Calculated properties

GGA-PBE run on Hf4SeS3Te4, 2D sheet, in-plane strain: +2%, biaxial finished: ionization potential = 4.82 eV
GGA-PBE run on Pb3GeSSe2Te, 2D sheet, +1.5% uniaxial strain along the shortest lattice vector (remark: doubtful) finished: ionization potential = 4.55 eV
HSEsol run on Cd2PCl, 2D sheet, in-plane uniaxial ε = +0.8%, ⊥ shortest lattice translation (remark: doubtful) finished: ionization potential = 5.00 eV
MS2 run on CrSBr, 2D sheet, in-plane uniaxial ε = -1.2%, ⊥ shortest lattice translation finished: ionization potential = 6.48 eV
HSE06 run on ZrBr2, sheet finished: ionization potential = 4.76 eV
HSE06 run on GaTe, sheet finished: ionization potential = 5.72 eV
LDA run on PbBr2, 2D sheet finished: ionization potential = 7.02 eV
GGA-PBE run on HfS2, sheet, on the lattice of HfSe2 finished: ionization potential = 6.63 eV
RPBE run on WTe2, 2D sheet, in-plane uniaxial ε = +1.6%, ⊥ shortest lattice translation, other dimensions kept constant finished: ionization potential = 4.59 eV
HSE06@PBE run on Sn4S5Se3, 2D sheet, in-plane strain: +4.8%, biaxial (remark: doubtful) finished: ionization potential = 6.98 eV
GGA-PBE run on ZrPtS4, sheet, +2% uniaxial strain in its plane, at right angles to a shortest lattice vector, other dimensions held finished: ionization potential = 6.21 eV
GGA-PBE run on BiSbS3, sheet finished: ionization potential = 5.97 eV
r²SCAN run on ZnO, 2D sheet, in-plane strain: +3%, biaxial finished: ionization potential = 4.65 eV
PBE0@PBE run on BiSbSe3, sheet, +4.8% biaxial strain in its plane finished: ionization potential = 6.29 eV
HSE06 run on PbFI, 2D sheet finished: ionization potential = 7.21 eV
r²SCAN run on Sc2SnTe4, 2D sheet finished: ionization potential = 5.34 eV